Computed values

Task: estimate the GGA-PBEsol result for In substituting for Fe in L12 Fe3Pt [Pm-3m] (1 in 24).
Answer: substitution energy 0.0 eV

Task: estimate the GGA-PBEsol result for the Ag_Cu defect (3-fold site) in Ca2Cu4LaSi4 [No. 12] (1-in-12 replacement).
Answer: substitution energy 0.2 eV

Task: estimate the GGA-PBEsol result for the Cd_Au defect in AuGeZn [No. 216] (1-in-8 replacement) (remark: doubtful).
Answer: substitution energy 1.0 eV

Q: What does GGA-PBEsol give for the Na_K defect in HKS [No. 160] (1-in-12 replacement)?
A: The substitution energy is 0.4 eV.